Computed values

At the PBEsol level, LaPdGaSi (lanthanum palladium gallium silicide) (space group Cmcm) shows a lowest optical-branch frequency at the BZ center (negative for an imaginary mode) of 72.87 cm-1.